First-principles data

| Formula | Space group | Case | experimental value | Theory | Remark | Calculated energy band gap [eV] |
|---|---|---|---|---|---|---|
| orthorhombic Zn$_3$S$_2$Se | Cmc2$_1$, orthorhombic | - | - | HSEsol | - | 2.96 |
| cubic NbNi$_2$In | Fm$\bar{3}$m, cubic | - | - | r2SCAN+rVV10 | - | 0.00 |
| PbMoSe4 | I41/a | - | - | evGW@r2SCAN | - | 0.88 |
| monoclinic CuAg$_3$Br$_4$Cl$_4$ | C2/m, monoclinic | - | - | HSE06+D3(BJ) | - | 0.00 |
| tetragonal BaSrSn | P4/nmm, tetragonal | on the lattice of BaCaSn | - | r2SCAN | doubtful: the gap is so narrow that the bands may be crossed or inverted | 0.11 |
| rhombohedral ZnTe | R3m, rhombohedral | - | ZnTe (zinc blende, F-43m): band gap 2.25 eV | r2SCAN+D4 | - | 1.88 |
| rhombohedral RbScTe$_2$ | R$\bar{3}$m, rhombohedral | -1% uniaxial strain along [1-100] | - | HSE06 | - | 1.58 |
| cubic Ba$_3$MgO$_4$ | Pm$\bar{3}$m, cubic | - | - | PBEsol | - | 0.51 |
| hexagonal KSe | P$\bar{6}$m2, hexagonal | - | - | MN15-L | - | 1.10 |
| hexagonal PbZnSSe | P6$_3$mc, hexagonal | at 2 GPa | - | WC | - | 0.41 |
| Hf3MoSe5Te3 | P3m1 | - | - | PBEsol+DMFT | - | 0.00 |
| tetragonal LaCuZnGa$_2$ | I$\bar{4}$m2, tetragonal | - | - | HSE12+SOC | - | 0.00 |
| cubic ZnLa$_3$O | Pm$\bar{3}$m, cubic | on the lattice of MgLa3O | - | HSE12s | - | 0.00 |
| tetragonal TlF | P4/nmm, tetragonal | at 1.5 GPa | - | LDA | - | 2.31 |
| rhombohedral CaNiF$_6$ | R$\bar{3}$, rhombohedral | - | - | HSE06 | - | 4.32 |
| tetragonal Zn$_2$Cu | P4/nmm, tetragonal | -2.4% biaxial strain in the (001) plane | - | HISS | - | 0.00 |